Calculations on the (100) surface of LaSi (Cmcm) (11.5 Å thick film) with GGA-PBE yield a work function of 3.38 eV. Calculations on Al substituting for Ti in TiSnSe4 (P-3m1) (under +1% of biaxial strain in the (0001) plane, 1 in 4) with PBE+D3(BJ) yield a density of states within about 0.4 eV of the Fermi level of 0.241 states/eV per atom. With GGA-PBEsol, we obtain for BaGaAu4 (P6/mmm) an energy of formation of -0.34 eV/atom. With GGA-PBEsol, we obtain for the (010) surface of PdNiSi2 (Pmc21) (17.5 Å thick film) a work function of 4.37 eV.